Computed values

amorphous SiO2 surface with an OH density of 4.1 nm⁻², reaction O-H* + RuCp2 → O-Ru(C5H5)* + CpH (RuCp2 = bis(cyclopentadienyl)ruthenium), 1.45 nm² of surface per supercell by r2SCAN+rVV10 (remark: this method missed its lab check on barriers; one patch of a glass that a learned potential made; the reference surface relaxed to a lower form; the slab has a lower form) → transition-state energy (relative to the separated reactants) 0.58 eV
a-Ta2O5, reaction Ta-O + H2O → Ta-OH + H-O of one molecule with one Ta-O bond, one scissile bond of 2.06 Å selected for a low-lying transition state, with 5 O around the target Ta and 2 Ta around the leaving O, whose other bond is at 139° to it by r2SCAN+rVV10 (remark: barely checked against measurements; a learned potential made the glass; other bonds change too; probably about 0.2 eV too low, to judge by coupled cluster on molecules; the search is unsure in glasses with a metal; the attacked bond doesn't fully break) → transition-state energy (relative to the free gas and the empty glass) -0.46 eV
amorphous HfO2 surface with an OH density of 6.7 nm⁻², reaction O-H* + Hf(MeCp)2Me(OMe) → O-Hf(MeCp)2Me* + MeOH (Hf(MeCp)2Me(OMe) = methoxo(methyl)bis(methylcyclopentadienyl)hafnium) at a full inhibitor layer of aniline (bound by aniline + OH* → C6H6N* + H2O; 4.2 per nm²), less one molecule per cell,, 1.19 nm² of surface per supercell by ωB97M-V//r2SCAN+rVV10 (remark: not checked against measurements; a surface atom is drawn up, over an unknown barrier; an unconfirmed saddle; one patch of a glass that a learned potential made) → transition-state energy (relative to the separated reactants) 1.00 eV, activation barrier (from the adsorbed state) 2.11 eV, shift of the transition-state energy by the inhibitor (inhibited less uninhibited surface, each at its best site) 1.74 eV
porous organosilicate glass (SiCOH) with two methyl groups to three Si (modelled as Si27C18O45H54), reaction Si-CH3 + HF → Si-F + CH4 of one molecule with one Si-CH3 bond, at one 1.84 Å bond picked for a low product, with the attacked Si bonded to 3 O and 1 C, and the leaving C to 3 H and 1 Si at angles of 109°, 111° and 113° to the bond by PBE0-D3(BJ) on r2SCAN+rVV10 geometries (remark: barely checked against measurements; the glass is a bond-switching model; probably about 0.2 eV too low, to judge by coupled cluster on molecules) → transition-state energy (relative to the free gas and the empty glass) 1.65 eV, activation barrier (from the molecule's lowest state beside the bond) 1.72 eV
pristine (100) surface of TiN, reaction Ru(EtCp)2 → C14H17Ru* + H* (by C-H scission, on the surface's metal atoms; Ru(EtCp)2 = bis(ethylcyclopentadienyl)ruthenium) at a full inhibitor layer of methanethiol (bound by MeSH → CH3S* + ½ H2; 6.2 per nm²), less one molecule per cell,, 1.78 nm² of surface per supercell by rev-vdW-DF2//r2SCAN+rVV10 (remark: not checked against measurements; a higher saddle may lie on the way) → transition-state energy (relative to the separated reactants) 2.14 eV, activation barrier (from the adsorbed state) 2.74 eV, shift of the transition-state energy by the inhibitor (inhibited less uninhibited surface, each at its best site) 1.66 eV
bare Cu(111), reaction RuO4 → RuO3* + O* at a full inhibitor layer of hexafluoroacetylacetone (enol) (bound by Hhfac → C5HO2F6* + ½ H2; 2.7 per nm²), less one molecule per cell,, 1.48 nm² cell by rev-vdW-DF2//r2SCAN+rVV10 (remark: not checked against measurements; an unconfirmed saddle; the inhibitors move aside, over an unknown barrier) → transition-state energy (relative to the separated reactants) -2.01 eV, activation barrier (from the adsorbed state) 0.62 eV, shift of the transition-state energy by the inhibitor (inhibited less uninhibited surface, each at its best site) -0.22 eV
amorphous Al2O3 surface with an OH density of 7.2 nm⁻², reaction Mo(CO)6 → Mo(CO)5* + CO at a full inhibitor layer of butyl(dimethylamino)dimethylsilane (bound by SiMe2(nBu)(NMe2) + H* → SiC6H15* + C2H7N; 2.7 per nm²), less one molecule per cell,, 1.11 nm² of surface per supercell by optB88-vdW//r2SCAN+rVV10 (remark: not checked against measurements; one patch of a glass that a learned potential made; the reference layer relaxed to a lower form; the slab has a lower form) → transition-state energy (relative to the separated reactants) 1.00 eV, activation barrier (from the adsorbed state) 1.64 eV, reaction energy (from the separated reactants to the adsorbed products) 0.11 eV, reaction energy (from the separated reactants to the separated products) 0.33 eV
amorphous Si2N2O with 1.7 NH2, 3.4 OH and 3.4 NH per nm², reaction N-H* + MoCl5 → N-MoCl4* + HCl at a full inhibitor layer of (dimethylamino)trimethylsilane (bound by SiMe3(NMe2) + H* → SiC3H9* + C2H7N; 2.5 per nm²), 1.18 nm² cell by rev-vdW-DF2//r2SCAN+rVV10 (remark: not checked against measurements; its edge-sharing tetrahedra may be unusually reactive; one patch of a glass that a learned potential made; the slab has a lower form) → transition-state energy (relative to the separated reactants) 0.20 eV, activation barrier (from the adsorbed state) 0.73 eV, shift of the transition-state energy by the inhibitor (inhibited less uninhibited surface, each at its best site) 0.57 eV, reaction energy (from the separated reactants to the separated products) 0.48 eV
amorphous SiBCN with 8% H (modelled as Si28B24N54C8H10), reaction Si-N + H2O → Si-OH + H-N of one molecule with one Si-N bond, at one 1.72 Å bond picked as typical, with the attacked Si bonded to 3 N and 1 C, and the leaving N to 1 B and 2 Si at angles of 108° and 117° to the bond by rev-vdW-DF2 on r2SCAN+rVV10 geometries (remark: barely checked against measurements; the glass is a bond-switching model; other bonds change too; this glass's gap and easiest reactions may be those of defects; probably about 0.2 eV too low, to judge by coupled cluster on molecules; the attacked bond doesn't fully break) → transition-state energy (relative to the free gas and the empty glass) 2.98 eV
clean tungsten (110) surface, reaction Mo(PhEt)2 → C16H19Mo* + H* (by C-H scission; Mo(PhEt)2 = bis(ethylbenzene)molybdenum) at a full inhibitor layer of butanal (bound by butanal → C4H7O* + ½ H2; 4.0 per nm²), less one molecule per cell,, 1.48 nm² of surface per supercell by rev-vdW-DF2//r2SCAN+rVV10 (remark: not checked against measurements) → transition-state energy (relative to the separated reactants) -0.15 eV, activation barrier (from the adsorbed state) 0.73 eV, shift of the transition-state energy by the inhibitor (inhibited less uninhibited surface, each at its best site) 3.10 eV, reaction energy (from the separated reactants to the adsorbed products) -1.07 eV
hydrogenated amorphous silicon carbonitride (SiCN:H) with 39% H (modelled as Si36N22C28H54), reaction Si-CH3 + H2S → Si-SH + CH4 of one molecule with one Si-CH3 bond, at one 1.86 Å bond picked as typical, with the attacked Si bonded to 2 N and 2 C, and the leaving C to 3 H and 1 Si at angles of 110°, 111° and 112° to the bond by r2SCAN+rVV10 (remark: barely checked against measurements; the glass is a bond-switching model; probably about 0.2 eV too low, to judge by coupled cluster on molecules) → transition-state energy (relative to the free gas and the empty glass) 2.03 eV, activation barrier (from the molecule's lowest state beside the bond) 2.26 eV
a-Si3N4 with an areal density of 4.3 per nm² for NH2 and 4.3 per nm² for NH, reaction N-H* + Ru(EtCp)2 → N-Ru(EtCp)* + EtCpH (Ru(EtCp)2 = bis(ethylcyclopentadienyl)ruthenium) at a full inhibitor layer of dichlorodimethylsilane (bound by SiMe2Cl2 + H* → SiC2H6Cl* + HCl; 2.6 per nm²), 1.16 nm² of surface per supercell by optB88-vdW//r2SCAN+rVV10 (remark: not checked against measurements; a higher saddle may lie on the way; an unconfirmed saddle; its edge-sharing tetrahedra may be unusually reactive; one patch of a glass that a learned potential made; the slab has a lower form) → transition-state energy (relative to the separated reactants) 3.01 eV, activation barrier (from the adsorbed state) 4.11 eV, shift of the transition-state energy by the inhibitor (inhibited less uninhibited surface, each at its best site) 1.72 eV